DFT results

A two-dimensional (2D) nanosheet of ZrPtS2Se2 (ε = +4.5% along the shortest lattice translation, zero transverse strain) was studied in WC, where its reciprocal of the direction-averaged inverse hole effective mass equals 0.643 m_0.
Within PET-MAD-S 1.6 (machine-learned potential), CdHgSTe (No. 123) is found to have a lowest optical phonon frequency at Γ (imaginary shown as negative) of -43.19 cm⁻¹.
MnTaNbO6 (No. 102) was studied in DFT (PBEsol) (remark: doubtful), where its reciprocal of the direction-averaged inverse hole effective mass equals 1.315 m_0.
Hf2TaC3 (No. 139) was studied in DFT (PBE) (remark: doubtful: it includes the strain energy of another functional's geometry), where its ΔEf equals -0.89 eV atom⁻¹.
Within CHGNet 0.3.0 (machine-learned potential), MgMnOS (No. 8) (uniaxially strained by +3.6% along [100]) is found to have an atomic volume of 14.6 Å^3/atom.
In4PAsSb2 (I-4) was studied in DFT (LDA), where its calculated band gap Eg equals 0.00 eV.
Within DFT (PBEsol), ScGa2AlS6 (No. 146) is found to have a crystallographic density Dx of 3.639 g/cm3, a ⟨dNN⟩ of 2.393 angstrom, a cell parameter a of 6.189 angstrom, a c-axis length of 16.66 angstrom and an average of the 4 shortest interatomic distances from the S site of 2.475 angstrom.
Rb2SnBr3I3 (No. 42) was studied in DFT (PBE) (remark: doubtful), where its reciprocal of the direction-averaged inverse hole effective mass equals 0.847 m_0.